amorphous InGaZnO<sub>4</sub> with a low mass density of 4.75 g cm⁻³, O atom (neighbours Ga at 1.92 Å (which has 4 O), In at 2.19 Å (5 O), In at 2.23 Å (5 O), Zn at 2.23 Å (4 O); 3.85 Å from the defect) at an O vacancy (charge 0; the missing O was bonded to 2 Ga and 1 Zn; nearest metals Ga at 2.1 Å, Ga at 2.4 Å, Zn at 2.6 Å, In at 3.6 Å and In at 3.6 Å), smeared by 1 eV, energy axis anchored to the peak position measured for ZnO by LAK with a full core hole on r2SCAN geometries (remark: not checked against measurements; a learned potential made the glass) → peak cross-section of the O K-edge absorption (1st of 4 peaks) 1.08 Mb, peak cross-section of the O K-edge absorption (2nd of 4 peaks) 0.75 Mb, peak cross-section of the O K-edge absorption (3rd of 4 peaks) 0.68 Mb, peak cross-section of the O K-edge absorption (4th of 4 peaks) 0.40 Mb